Computed values

| Compound | Case | Theory | Remark | Binding energy (positive if bound) relative to interstitial H 4.5 Å into the amorphous SiO2 (Fermi level at the CBM of Si) [eV] |
|---|---|---|---|---|
| Si dangling bond (backed by three O) with added H near the interface of SiO2 on Si(001) (model 4) | 3.3 Å from interface 1 on the amorphous SiO$_2$ side | HSE06 | one site in one model; a lower structure may be missing; this method missed its lab check | 3.50 |